First-principles data

- amorphous In-Ga oxide (In:Ga = 1:1), O atom (bonded to 3 In; 3.25 Å from the defect) at interstitial H (charge -1; as H on metal; nearest metals Ga at 1.8 Å, In at 2.1 Å, In at 2.3 Å, In at 3.0 Å and Ga at 3.3 Å): HSE06 on r²SCAN geometries (remark: such values missed their lab check; a learned potential made the glass; usually not the lowest form at this charge) quadrupole coupling C_Q of ¹⁷O 5.19 MHz
- TiN in Fm-3m, open step along [11-2] on the Ti-ended (111) surface, unreconstructed, one layer high, from the vicinal (375) surface with terraces 7.4 Å wide, second lowest-energy edge termination in PBEsol at midway chemical potentials, whose least coordinated atom is Ti with 2 neighbours, stoichiometric: r²SCAN+rVV10 on rescaled PBEsol geometries (remark: this method missed its lab check; run without spin, though a magnetic state lies lower; the unreconstructed terrace may be unstable against steps) step formation energy per period 705 meV, step formation energy per length 136.0 meV/Å
- (0001) surface of β-Si₃N₄ bearing 6.0 NH₂ and 6.0 NH per square nanometer, band of the N-H stretch of weakly hydrogen-bonded NH bonded to two Si (the lower in wavenumber of 2 such; one mode per cell) at the reacting site before the step N-HfCl3* + NH3 → N-HfCl2(NH2)* + HCl (earlier: HfCl4 binds at N-H and loses Cl as HCl), slab model with a cell area of 1.5 nm²: rev-vdW-DF2 mean length of the stretching bonds 1.034 Å
- pristine Rh(111), band of the Rh-O stretch of O bonded to Mo and Rh (2 modes per cell) at the reacting site after the step MoO2Cl2 → MoO2Cl* + Cl*, slab model with a cell area of 1.0 nm²: rev-vdW-DF2 (remark: such values missed their lab check in r2SCAN+rVV10; the product may have lower forms) harmonic wavenumber (intensity-weighted mean) 352 cm-1
- TiB2 in P6/mmm, Y migration by the vacancy mechanism, on Ti's site, paired with a vacancy of Ti: optB86b-vdW on r²SCAN geometries (remark: the same calculation in r2SCAN missed its lab check; may not be converged with the cell's size) activation energy of diffusion at a fixed vacancy concentration 5.86 eV
- an O vacancy with added N near the interface of amorphous Al2O3 on bixbyite In2O3(001), 7.3 Å into the bixbyite In2O3 from interface 1: TASK (remark: one site in one model; shallow levels aren't counted; the defect moves or rebonds away from this site) stable charge with the Fermi level at the VBM of bixbyite In2O3 4 e
- surface reaction CHCHCHCHCH_ads → CHCHCCHCH_ads + H_ads on CoSi₂(110), Co/Si termination: r²SCAN+rVV10//rev-vdW-DF2 (remark: the same calculation in rev-vdW-DF2 missed its lab check) activation barrier from the adsorbed reactant 0.43 eV
- cubic NiSi₂ in Fm3̄m, interstitial oxygen atom (Oᵢ), most stable position, O coordination: 2 Si + 1 Ni, O source: O₂(g): r2SCAN (remark: not checked against measurements) solution energy (without zero-point energy) -1.01 eV, solution energy (with zero-point energy) -0.96 eV
- hexagonal Ru in P6₃/mmc, molybdenum on a lattice site (Mo_Ru), 96-atom host supercell: r2SCAN middle principal value of the elastic dipole tensor 3.9 eV, highest principal value of the elastic dipole tensor 4.8 eV
- hydroxylated α-cristobalite SiO₂(101) (single silanols, 4.9 OH/nm²), W atom (in Cl3HSW; bonded to 3 Cl and S, and to O of the surface) of the adsorbed product of the step O-WCl4* + H2S → O-WCl3(SH)* + HCl (earlier: WCl5 binds at O-H and loses Cl as HCl), θ = 0.61 nm⁻²: HSE06 ΔSCF on r²SCAN+rVV10 geometries (remark: not checked against measurements; the product may have lower forms; about the mean of a spin-split line; less sure for a transition metal in a compound) core-level W 4f7/2 binding-energy shift (relative to W bonded to 6 F in gaseous WF6) -5.01 eV
- amorphous mixed oxide of indium, gallium and zinc in the atomic proportions 1:4:1, O atom (bonded to 2 In and 1 Ga; 4.00 Å from the defect) at an O vacancy (charge 0; the missing O was bonded to 3 Ga; nearest metals Ga at 2.2 Å, Ga at 2.3 Å, Ga at 2.3 Å, Zn at 2.8 Å and Ga at 3.1 Å): HSE06 on r²SCAN geometries (remark: such values missed their lab check; a learned potential made the glass; includes a lasting rearrangement of the glass) quadrupole coupling C_Q of ¹⁷O 5.67 MHz
- hydroxylated (1̄11)-oriented monoclinic HfO₂ surface with 2.3 × 10¹⁴ terminal and 2.3 × 10¹⁴ bridging OH per cm², band of the symmetric Hf-O stretch of OH bonded to two Hf (one mode per cell) at the reacting site after the step O-H* + MoOCl4 → O-MoOCl3* + HCl, slab model with a cell area of 1.3 nm²: rev-vdW-DF2 (remark: not checked against measurements; other bonds also changed, which the equation doesn't show; the product may have lower forms; less sure, as it couples to atoms that were held) infrared intensity (per cell, field normal to the surface) 2.7 km/mol
- amorphous Ga-Zn mixed oxide with a molar Ga-to-Zn ratio of 5:1, Ga atom (bonded to 4 O; 2.66 Å from the defect) at interstitial H (charge -1; as H on metal; nearest metals Ga at 1.7 Å, Ga at 1.9 Å, Ga at 2.7 Å, Ga at 3.3 Å and Ga at 3.4 Å): HSE06 on r²SCAN geometries (remark: such values missed their lab check; a learned potential made the glass; usually not the lowest form at this charge) quadrupole coupling C_Q of ⁷¹Ga 17.9 MHz
- polar orthorhombic (Pca21) HfO₂ with Gd on 12.5% of the cation sites and compensating vacancies on 3.12% of the O sites, polar-phase (111) in-plane lattice, ε_∥ = -2%, this phase in its lowest-energy epitaxial orientation, single quasirandom Hf₂₈Gd₄O₆₂ supercell: LDA (remark: not checked against measurements; 4f levels left out) computed band gap (counting any defect levels) 3.80 eV
- amorphous mixed oxide of indium, gallium and zinc in the atomic proportions 3:2:1, Ga atom (bonded to 4 O; 3.45 Å from the defect) at an O vacancy holding one H (charge -1; as H on metal; the missing O was bonded to 1 In and 2 Ga; nearest metals Ga at 1.8 Å, In at 2.4 Å, Ga at 2.8 Å, In at 3.4 Å and Ga at 3.5 Å): LAK on r²SCAN geometries (remark: such values missed their lab check; a learned potential made the glass; it may ionize in a larger cell; metals trap two of the electrons, and in HSE06 such forms are almost never as stable as charge +1) quadrupole coupling C_Q of ⁷¹Ga -9.6 MHz
- gas-phase formation of NiHCl and Al(CH₃)₂Cl from NiCl₂ and AlH(CH₃)₂ via ligand exchange: ωB97X-D3(BJ) Ni-Cl distance (reacting bond in the first reactant) 2.07 Å, Ni-Cl Mayer bond order (reacting bond in the first reactant) 1.15, Hirshfeld charge on the Ni in the first reactant 0.41 e, Al-H distance (reacting bond in the second reactant) 1.59 Å, Al-H Mayer bond order (reacting bond in the second reactant) 0.94, Hirshfeld charge on the Al in the second reactant 0.55 e
- aqueous conversion of [Au(C2H4NO2)(OH)(H2O)]⁺ (square planar, singlet, ligand bound by 1 amine N and 1 carboxyl O) to [Au(C2H5NO2)(OH)2(H2O)]⁺ (square planar, singlet, ligand bound by 1 amine N, protonated at carboxyl O), balanced by liquid water; ligand, in any protonation state: glycinate: PBE0-D3(BJ)/SMD//B3LYP-D4 with no outer waters (remark: not checked against measurements) standard Gibbs energy change at 25 °C 24.9 kJ/mol
- polar Pca2₁ ZrO₂ with anion-site N at 3.12% and charge-compensating O vacancies at 1.56% of the O sites, sharing the in-plane lattice of the polar phase's (001) film at -2% biaxial strain, in the orientation where its own energy is lowest, Zr₃₂O₆₁N₂ computational cell: r2SCAN (remark: not checked against measurements) energy relative to the polar Pca21 film -25.0 meV per formula unit
- the reaction Al(CH3)2(Cp)* → Al(CH3)(Cp)* + CH3* on Al-terminated D023-ZrAl3(110): RPBE//rev-vdW-DF2 (remark: the saddle has no imaginary mode on a rigid slab) activation barrier from the adsorbed reactant 0.00 eV, energy of the transition state relative to the gas-phase reactant -0.12 eV
- added Sn atom in a-SiOCN (11% H), most stable site in each amorphous cell, cell-averaged: PBEsol on r²SCAN geometries (remark: not checked against measurements; the glass is a bond-switching model) transition level above valence band (+2/0) 1.27 eV
- trigonal Ni₂Al₃ in P3̄m1, lithium diffusing by the vacancy mechanism, substitutional on the Al site, paired with an Al vacancy, chemical potentials limited by the elemental phases or spontaneous vacancy formation, competing compounds neglected: r2SCAN (remark: this method missed its lab check; an upper bound; diffusion in real samples may be far faster) activation energy of diffusion with equilibrium vacancies (Ni-rich) 2.98 eV, activation energy of diffusion with equilibrium vacancies (Al-rich) 4.04 eV
- HF-induced splitting of In(OH)₂(H₂O)-PH₂ (InP model cluster) at its In–P bond under aqueous conditions, no further explicit waters, etchant at 1 mol/L, a path on which the metal first binds the new group: ωB97M-V/SMD//B3LYP-D4 (remark: this method missed its lab check; the metal has fewer neighbors than in many solids, so may react far more easily than its film; the metal may hold too few waters; ωB97M-V's barriers on metals are below measured ones) gas-phase electronic part of the Gibbs energy barrier at 25 °C 106.7 kJ/mol, continuum solvation part of the Gibbs energy barrier at 25 °C 7.2 kJ/mol, zero-point part of the Gibbs energy barrier at 25 °C -10.1 kJ/mol, thermal enthalpy part of the Gibbs energy barrier at 25 °C -6.3 kJ/mol, entropic (-TΔS) part of the Gibbs energy barrier at 25 °C 12.8 kJ/mol
- 5-layer MoSe₂ film with stacking AbA BcB CaC BcB CaC, lettered from the bottom, stacking listed bottom to top, anions in uppercase: optB86b-vdW (remark: not checked against measurements) mean electrostatic potential at layer 2's atoms minus layer 1's (from the bottom) -42.1 mV, mean electrostatic potential at layer 3's atoms minus layer 2's (from the bottom) -49.8 mV, mean electrostatic potential at layer 4's atoms minus layer 3's (from the bottom) 47.5 mV, mean electrostatic potential at layer 5's atoms minus layer 4's (from the bottom) -58.0 mV
- CH₃CH₂CH₂N(CH₃)CH₃ on the θ-CuAl₂(101) surface terminated by Al and Cu: detailed balance with unit sticking on optB88-vdW//rev-vdW-DF2 (remark: the same calculation in rev-vdW-DF2 missed its lab check on binding energies) log10 of the desorption rate constant in s⁻¹ (200 °C) 5.2, log10 of the desorption rate constant in s⁻¹ (300 °C) 7.3, log10 of the desorption rate constant in s⁻¹ (400 °C) 8.8
- unterminated 4H-SiC(112̄0) surface, surface C atom (bonded to 3 Si, and to C of the adsorbate; 0.1 Å above the adsorbate-free surface's top heavy atom) beside intact adsorbed acetylacetone (enol), θ = 0.93 nm⁻²: HSE06 ΔSCF on r²SCAN+rVV10 geometries (remark: at best metastable, as a reacted form is lower) core-level C 1s binding energy (from the vacuum level of the adsorbate-free surface, calibrated to one measured line) 289.03 eV, core-level C 1s binding-energy shift (relative to the substrate's own line) 1.13 eV
- amorphous In-Zn mixed oxide with a molar In-to-Zn ratio of 5:1, O atom (neighbours In at 1.99 Å (which has 4 O), In at 2.15 Å (5 O), In at 2.21 Å (5 O); 1.94 Å from the defect) at an O vacancy (charge +2; the missing O was bonded to 3 In; nearest metals In at 1.9 Å, In at 2.0 Å, In at 2.2 Å, In at 3.7 Å and In at 3.9 Å): r²SCAN with a full core hole (remark: such values missed their lab check; a learned potential made the glass) shift of the onset of the O K-edge absorption (relative to the same atom without the defect) -1.05 eV, shift of the centroid of the O K-edge absorption (relative to the same atom without the defect) -0.33 eV
- H/Si(100)-(2×1) (two H per dimer, one on each atom), one impact of a neutral 25 eV Xe atom, straight down the normal, aimed 1.92 Å off the Si atom sitting 1.2 Å below the top and 0.14 Å off the Si atom sitting 2.5 Å below the top, slab at 0 K, at the point of strongest force on the projectile: RPBE on r²SCAN geometries (remark: not checked against measurements; one trajectory, not a mean) potential energy (relative to the slab at rest and the projectile far away) 8.63 eV
- B+Gd co-substituted AlN in the zinc blende structure (cation site fractions: B 8.33%, Gd 8.33%), zero stress, one Al₄₀B₄Gd₄N₄₈ special quasirandom structure (SQS): r²SCAN+rVV10 mean Bader charge of Al 2.48 e, mean Bader charge of Gd 1.83 e, mean Bader charge of B 2.14 e, mean Bader charge of N -2.40 e
- cubic RhAl in Pm3̄m, platinum diffusing by the vacancy mechanism, substitutional on the Rh site, paired with V_Rh: r2SCAN (remark: not checked against measurements; an upper bound; activation energies built on it missed their lab check) migration barrier (in all three dimensions) 3.71 eV, top of the highest hop in which the guest moves (above the lowest guest-vacancy pair) 3.59 eV
- tetragonal Nb₄N₃ in I4/mmm, sodium diffusing by the vacancy mechanism, substitutional on the Nb site, paired with V_Nb: PBEsol on r²SCAN geometries (remark: the same calculation in r2SCAN missed its lab check) activation energy of diffusion at a fixed vacancy concentration 3.54 eV
- alpha-GaN, iron–lithium defect pair (Fe_Ga–Li_Ga), charge +1, spin 3, about Cs symmetry, nucleus: Ga with 4 N at 1.93 to 1.96 Å, 3.2 Å from the atom with the most spin, mean of 2 alike, the lower in isotropic coupling's size of 2 such: HSE06 (remark: may be spin-contaminated; the isotropic part lacks core polarization) isotropic ⁶⁹Ga hyperfine coupling a -11.2 MHz, axial ⁶⁹Ga hyperfine coupling b (A∥ = a + 2b) 1.07 MHz
- the aqueous equilibrium [Ti(H2O)6]³⁺ + C5H7O2⁻ ⇌ [Ti(C5H7O2)(H2O)4]²⁺ + 2 H2O, ligand, in any protonation state: acetylacetonate: PBE0-D3(BJ)/SMD//B3LYP-D4 with 12 explicit outer waters (remark: the same calculation in ωB97M-V/SMD missed its lab check; the method's mean absolute error on like measurements is 3.3 log units) log10 of the binding constant at 25 °C 15.8